Calculated properties

La3 Pt4 in R-3, at the r2SCAN equilibrium geometry by r2SCAN + SOC → ballistic conductance per unit area across the (0001) plane 0.306 ×10¹⁵ S/m², ballistic conductance per unit area across the (10-10) plane 0.195 ×10¹⁵ S/m², ballistic conductance per unit area across the (11-20) plane 0.193 ×10¹⁵ S/m², ballistic conductance per unit area across the (10-11) plane 0.287 ×10¹⁵ S/m²
Ga-doped polar orthorhombic ZrO2 (Pca2₁) with Ga on 6.25% of cation sites and charge-compensating vacancies on 1.56% of O sites, (001)-oriented film, ε = +1% (biaxial), one Zr30Ga2O63 special quasirandom structure, monodomain, x1 along the long cell axis, x3 along P referenced to fluorite by DFT (PBEsol) (remark: not checked against measurements) → elastic stiffness C11 276 GPa, elastic stiffness C22 351 GPa, elastic stiffness C33 357 GPa, elastic stiffness C23 120 GPa, elastic stiffness C13 92 GPa, elastic stiffness C12 99 GPa
HCO adsorbed on Ir(111) precovered with 7.8 O per nm², 1.03 nm² cell by optB88-vdW//rev-vdW-DF2 (remark: the same calculation in rev-vdW-DF2 missed its lab check on clean surfaces) → formation energy referenced to gas-phase CH4, H2O and H2 2.00 eV, E_ads − E_ads(clean surface), positive if weaker 0.90 eV
Ca2Hg in Pnma, r2SCAN structure, axes b < a < c by LAK + Boltzmann transport with a constant mean free path (remark: not checked against measurements) → orbital magnetoresistance with the field perpendicular to the current (three-axis average, field × mean free path = 100 T nm) 3.5 %, orbital magnetoresistance with the field perpendicular to the current (three-axis average, field × mean free path = 1000 T nm) 55 %, orbital LMR at B × MFP = 100 T nm (mean of three axes) 2.3 %, orbital LMR at B × MFP = 1000 T nm (mean of three axes) 31 %
HfZrO4 in P-1, interstitial Mg, an ordered alloy by HSE06 hybrid DFT (remark: the carriers may be the host's own; a lower state may be missing; a charge may not be stable; the host's gap may be too narrow; this method missed its lab check) → ε(2+/1+) − Ev 4.77 eV, Ec − ε(2+/1+) 0.68 eV, ε(1+/0) − Ev 4.92 eV, donor ionization energy (1+/0) 0.53 eV
cubic In2O3, Au at the In position, In site with S6 symmetry, charge state +2, free-carrier scattering neglected, defect concentration 1 × 10²⁰ cm⁻³ by HSE06 (partly with r2SCAN force constants) + T-matrix and Boltzmann transport (remark: the same calculation in r2SCAN missed its lab check on dopants that give free carriers; the defect's scattering is probably a little low) → κ_lat at 300 K with the defect modeled as a pure force-constant perturbation 11.9 W/(m K)
wurtzite AlN co-doped with Zn (4.17% of cation sites) and Zr (4.17% of cation sites), zero pressure, one Al44Zn2Zr2N48 SQS, single-domain state by DFT-LDA (remark: not checked against measurements) → stress-form piezoelectric constant (e33) 1.80 C/m2, stress-form piezoelectric constant (e31) -0.68 C/m2, stress-form piezoelectric constant (e15) -0.37 C/m2, effective thin-film piezoelectric coefficient e31,f -1.32 C/m2
alpha-SnO in P4/nmm, Sc on Sn's site by r2SCAN+rVV10 → closest scandium–oxygen distance, charge state +1 2.06 Å, Sc off-site displacement, q = +1 0.25 Å
the aqueous cleavage of the Si-N bond of Si(NHSiH3)3-NH2 (a cluster model of silicon nitride) by water (helped by acetic acid), 3 further explicit waters, etchant at 1 mol/L, associative path by PBE0-D3(BJ)/SMD//B3LYP-D4 (remark: this method missed its lab check; in ωB97M-V/SMD it lies below a neighboring minimum, so is no barrier from that side) → Gibbs free energy of the second transition state (H transfer) relative to the separated reactants at 25 °C 9.2 kJ mol⁻¹, relative Gibbs energy of TS3 (Si-N scission, 25 °C, separated reactants = 0) 13.6 kJ mol⁻¹
amorphous Ta2O5 with 4.7 OH per nm², reaction Ru(tmm)(CO)3 → Ru(tmm)(CO)2* + CO (Ru(tmm)(CO)3 = tricarbonyl(trimethylenemethane)ruthenium) at a full inhibitor layer of bis(dimethylamino)dimethylsilane (bound by SiMe2(NMe2)2 + H* → SiC4H12N* + C2H7N; 3.1 per nm²), less one molecule per cell,, 1.27 nm² cell by r2SCAN+rVV10 (remark: not checked against measurements; one patch of a glass that a learned potential made; other bonds change too; the slab has a lower form) → TS energy relative to separated reactants 1.31 eV, ETS − EIS, with the adsorbed state as initial state (IS) 1.84 eV, TS energy on the inhibited surface relative to that on the uninhibited surface, each at its best site 0.62 eV, ΔEr for forming the adsorbed products from the non-interacting reactants 0.95 eV, reaction energy from the separated reactants to the separated products 1.16 eV
gaseous SiF3(SMe), name: trifluoro(methanethiolato)silane by ωB97M-V//ωB97X-D3(BJ) (remark: not checked against measurements; spin-contaminated) → E(neutral) − E(anion) at the optimised anion geometry (weakly bound fragments) 4.34 eV
gas-phase reaction Rh(iPr-amd)(cod) + NH3 → Rh(NH2)(cod) + HiPr-amd, cod: 1,5-cyclooctadiene, iPr-amd: N,N'-diisopropylacetamidinato by r2SCAN-D4//PBE0-D3(BJ) (remark: not checked against measurements) → heat of reaction at 298 K (ΔH, negative if exothermic) 131.9 kJ mol⁻¹
perovskite SrHfO3 with 1 La for Sr and 1 N for O in 8 formula units, lowest arrangement found, stress-free, space group Pm, pseudocubic axes a ≤ b ≤ c by DFT (PBEsol) (remark: not checked against measurements) → a-axis length 4.068 Å, unit-cell edge length b 4.070 Å, cell length c 4.082 Å, formula-unit volume 67.59 Å^3, average bond angle at anions shared by neighboring octahedra 155.4 degrees, maximum deviation of the cell angles from 90° 0.5 degrees
the second intermediate in the aqueous oxidation of the Si-Si bond of Si(SiH3)2F-SiH3 (a cluster model of silicon) by HO2⁻, 3 further explicit waters, etchant at 1 mol/L, multistep oxidation; at this point: with the bond whole by B3LYP-D4/C-PCM → Si–Si distance to the leaving group 2.373 Å
bare α-Al2O3(0001), F atom (bonded to C; F-C 1.38 Å; one of 2 alike) of intact adsorbed hexafluorobutadiene, coverage 0.73 per nm² by r2SCAN ΔSCF on r2SCAN+rVV10 geometries (remark: not checked against measurements) → F 1s binding energy shift vs. C-bonded F in gaseous C4F6 (F–C bond length 1.31 Å) -3.68 eV, initial-state part of the F 1s shift (relative to F bonded to C in gaseous C4F6, 1.31 Å from its heavy neighbour) -2.68 eV, final-state (screening) part of the F 1s shift (relative to F bonded to C in gaseous C4F6, 1.31 Å from its heavy neighbour) -1.00 eV
quartz (SiO2) in P3_221, Cr at the Si position by HSE06 hybrid DFT (remark: this method missed its lab check on levels) → zero-phonon line (ZPL) for hole capture at q = -1 4.63 eV, Franck–Condon shift for hole capture at charge -1 1.44 eV, average phonon energy for hole capture in charge state -1 101 meV, classical barrier for nonradiative hole capture in charge state -1 1.76 eV, emission peak energy for radiative hole capture in charge state -1 3.19 eV, full width at half maximum of the emission band at 300 K for hole capture at charge -1 0.92 eV
a-InGaZnO4 (cooling rate 270 K/ps), Ga atom (with a share of the trapped electrons; neighbours O at 1.84, 1.97 and 1.98 Å; nearest metal In at 2.93 Å; 1.61 Å from the defect) at an O vacancy (charge 0; the missing O was bonded to 1 In, 1 Ga and 1 Zn; nearest metals Ga at 1.6 Å, In at 2.4 Å, Zn at 2.5 Å, Zn at 2.8 Å and In at 3.0 Å) by r2SCAN ΔSCF (remark: not checked against measurements; a learned potential made the glass; it may ionize in a larger cell) → Ga 2p XPS binding energy shift vs. the mean over Ga atoms in the defect-free film -0.88 eV
gas-phase reaction Ir(iPr-amd)3 + H2O → Ir(OH)(iPr-amd)2 + HiPr-amd, iPr-amd: N,N'-diisopropylacetamidinato by PBE0-D3(BJ) (remark: not checked against measurements) → heat of reaction at 298 K (ΔH, negative if exothermic) 119.5 kJ mol⁻¹, reaction entropy change at 298 K, 1 bar 86 J/(mol K)
bare m-ZrO2(-111) surface, surface Zr atom (bonded to 6 O, and to F and C of the adsorbate; 1.2 Å below the adsorbate-free surface's top heavy atom) beside reacted hexafluorobutadiene (split into C4F4 (on O and Zr) and 2 × F (on Zr)), areal coverage of 0.75 per square nanometer by r2SCAN+rVV10 (remark: other products may be lower) → distance from Zr to its nearest bonded O neighbour 2.03 Å, longest Zr–O bond length 2.44 Å, bond length between surface Zr and adsorbate F 2.10 Å, bond length between surface Zr and adsorbate C 2.44 Å
gas-phase reaction Sc(acac)3 → Sc(acac)2 + acac, acac: acetylacetonato by ωB97M(2)//PBE0-D3(BJ) (remark: not checked against measurements; the functionals disagree widely) → BDE_298 496.1 kJ mol⁻¹
Cu2O(100) with 5.6 bridging OH per nm² (a model of copper's native oxide), reaction Ru(tmm)(CO)3 → Ru(tmm)(CO)2* + CO (Ru(tmm)(CO)3 = tricarbonyl(trimethylenemethane)ruthenium) at a full inhibitor layer of acetylacetone (enol) (bound by Hacac + OH* → C5H7O2* + H2O; 2.8 per nm²), less one molecule per cell,, 1.43 nm² cell by HSE06-D3(BJ)//r2SCAN+rVV10 (remark: not checked against measurements) → ΔEr for forming the adsorbed products from the non-interacting reactants 0.86 eV, reaction energy from the separated reactants to the separated products 0.75 eV
gas-phase oxidative addition Mo(CH2CHCH2)Cp(CO) + H2O → MoH(CH2CHCH2)Cp(OH)(CO) by ωB97M-V//ωB97X-D3(BJ) (remark: this method missed its lab check on activation energies; part of the path wasn't followed, so the barrier may be higher) → ΔH‡(298 K) relative to separated reactants on the singlet surface 35.1 kJ mol⁻¹
FeB-type TiB, r²SCAN geometry, b < c < a setting by LAK + Boltzmann transport with a constant mean free path (remark: the same calculation in r2SCAN missed its lab check; so anisotropic that a polycrystal's value can lie far from the mean) → ordinary Hall effect (OHE) coefficient in a weak a-axis magnetic field at 295 K (negative for electrons) 0.232 ×10⁻¹⁰ m³/C, low-field ordinary Hall constant at 295 K for a field applied along the b direction (positive if hole-like) 1.81 ×10⁻¹⁰ m³/C, initial slope dρ_H/dB of the ordinary Hall resistivity at 295 K for B ∥ c (negative if electron-like) 0.413 ×10⁻¹⁰ m³/C, directional mean of the ordinary Hall coefficient for ωcτ ≪ 1 at 295 K (RH < 0 for electrons) 0.819 ×10⁻¹⁰ m³/C
Si0.5Ge0.5(100)-(2×1), with one H on each dimer atom, reaction Ge-H* + SiHCl3 → Ge-Cl* + SiH2Cl2, 1.22 nm² cell by optB88-vdW//r2SCAN+rVV10 (remark: r2SCAN+rVV10 missed its lab check on barriers; one random arrangement of the alloy) → ETS − EIS, with the adsorbed state as initial state (IS) 1.21 eV, TS energy relative to separated reactants 0.78 eV
beta1-Mg3In, at the r2SCAN equilibrium geometry by PBEsol + Boltzmann transport with a constant mean free path (remark: not checked against measurements) → orbital magnetoresistance with the field perpendicular to the current (three-axis average, field × mean free path = 100 T nm) 7.7 %, orbital magnetoresistance with the field perpendicular to the current (three-axis average, field × mean free path = 1000 T nm) 110 %, orbital LMR at B × MFP = 100 T nm (mean of three axes) 4.4 %, orbital LMR at B × MFP = 1000 T nm (mean of three axes) 49 %
o-HfO2 in Pca2_1, Hf-site vacancy, total magnetic moment 0 μB for q = 0 and 1 μB for q = -1 by HSE06 hybrid DFT (remark: the same atoms are lower as another defect) → generalised configuration coordinate offset ΔQ between the 0 and -1 charge states 6.40 amu^½ Å, largest atom displacement on changing charge state, 0/-1 1.05 Å
Ni substituting for one Nb atom at a depth of 3.3 Å in Si-terminated NbSi2(10-12) by rev-vdW-DF2 (remark: this method missed its lab check on pure metals) → formation energy of substitutional Ni with respect to elemental solid Nb and ferromagnetic bulk Ni 1.77 eV, energy of segregation from the corresponding site 4.1 Å deep to this site (negative if favorable) -0.59 eV
tetragonal (P42/nmc) phase of ZrO2 doped with Al on 6.25% of cation sites, with 1.56% of the O sites vacant for charge compensation, relaxed lattice parameters and positions (zero stress), one Zr30Al2O63 SQS, no configurational averaging by r2SCAN meta-GGA (remark: not checked against measurements) → shortest lattice parameter of the pseudocubic cell 5.076 Å, bpc (apc ≤ bpc ≤ cpc) 5.077 Å, maximum pseudocubic lattice parameter 5.219 Å
Ni, substitutional Pt impurity by DFT (PBEsol) (remark: the same calculation in RPBE missed its lab check) → principal value of the isotropic elastic dipole tensor, P (positive = expansive) 8.1 eV
single gas-phase pair of neutral C and In atoms, lowest potential curve found, separated-atom asymptote set to zero by scalar-relativistic r2SCAN (remark: not checked against measurements) → two-body interaction energy at 0.45 Å separation 843.8 eV, two-body interaction energy at 0.5 Å separation 630.8 eV, two-body interaction energy at 0.6 Å separation 354.8 eV, two-body interaction energy at 0.7 Å separation 204.2 eV, two-body interaction energy at 0.8 Å separation 122.2 eV, two-body interaction energy at 0.9 Å separation 75.76 eV
β-Si3N4, P–H complex (P_Si–H_i), charge +1, spin 1/2, about C1 symmetry, nucleus: N with 1 P at 1.66 Å and 2 Si at 1.79 Å, 2.47 Å from the atom with the most spin by HSE06 hybrid DFT (remark: this charge is never the stable one) → ¹⁴N principal hyperfine coupling constant (smallest in magnitude) 2.00 MHz, ¹⁴N A-tensor eigenvalue of intermediate magnitude 2.03 MHz, largest-magnitude principal value of the ¹⁴N hyperfine tensor 8.13 MHz, core polarisation term of the ¹⁴N isotropic HFCC -1.77 MHz
product complex of the gas-phase ligand exchange Cu(iPr-amd) + Zn(C2H5)2 → Cu(C2H5) + Zn(iPr-amd)(C2H5), singlet; iPr-amd: N,N'-diisopropylacetamidinate by ωB97M-V//ωB97X-D3(BJ) (remark: not checked against measurements) → enthalpy change from the free reactants at 298 K -182.2 kJ mol⁻¹